DFT results

Within PET-MAD-S 1.6 (machine-learned potential), a substitutional Bi impurity at the Se site in PbSe2 in Pa-3, #205 (1 in 16) is found to have a substitution energy of 1.0 eV. The (001) facet of Au5In2 in C2/c, #15 (3.8 Å film) was studied in AM05, where its density of states within about 0.2 eV of the Fermi level equals 0.248 states/eV per atom. A neutral vacancy on the Os sublattice in Rb2OsO2F4 in C2/m, #12 (36-atom cell) was studied in r²SCAN, where its mean outward shift of the defect site's first shell of neighbours equals -1.508 Å and its largest shift of a host atom equals 1.608 Å. Within HSE, a neutral At-on-K antisite (site 2 of 2) in K4NaAt5 in R-3m (30-atom cell) is found to have a calculated widest gap near the Fermi level of 1.944 eV, a calculated gap between filled and empty levels of 1.154 eV, a net spin moment of the cell of 2 μB and a largest spin moment on one atom of 0.957 μB. Within GGA-PBEsol, the (010) facet of BaI2O6 in C2/c, #15 (7.9 Å film) is found to have an ionization energy of 6.7 eV. Within GGA-PBEsol, the (110) facet of Ba2CaSeO6 in Fm-3m, #225 (11.5 Å film) is found to have a calculated smallest direct gap of 1.942 eV. Within GW (G0W0 from r2SCAN), Ni2GeO4 in Fd-3m, #227 is found to have a calculated widest gap near the Fermi level of 3.538 eV and a calculated gap between filled and empty levels of 3.538 eV. Zn substituting for Co (site 2 of 6) in FeCo2Ni in P3m1 (16.7% Zn) was studied in GGA-PBEsol (remark: doubtful), where its lattice constant a equals 2.466 Å, its lattice constant c equals 23.98 Å, its mean distance from the doped site to its 12 nearest neighbours equals 2.506 Å and its change in volume per atom equals 1.690 %. Within r2SCAN+SOC, a neutral vacancy on the In sublattice (site 1 of 2) in ordered In1.5Ga0.5NAs in Amm2, #38 (32-atom cell, from the pure elements) (remark: doubtful: it includes the strain energy of another functional's geometry) is found to have a defect formation energy of 3.1 eV. A neutral Rh vacancy in RhPd2Cu9 in P4/mmm (48-atom cell) was studied in r²SCAN, where its density of states within about 0.4 eV of the Fermi level equals 0.482 states/eV per atom. Within MS1, a substitutional Zr impurity at the Mo site (site 2 of 2) in β′-MoO3 (1 in 8) (remark: doubtful: it includes the strain energy of another functional's geometry) is found to have a substitution energy of -1.0 eV. Within r²SCAN, the (100) facet of ScSeS in P-1, #2 (11.2 Å film) is found to have a surface energy of 0.7 J/m2.